Calculated properties

Calculations on CoRuCuAl2 [Pmn21] (2 + 2 superlattice) with r²SCAN yield a mean nearest-neighbour (NN) distance of cobalt for a coordination number of 8 of 2.493 Å.

Calculations on intermetallic MnFeCo [Cmmm] (1 + 1 superlattice) with GGA-PBEsol yield a mean nearest-neighbour (NN) distance of cobalt for a coordination number of 8 of 2.415 Å.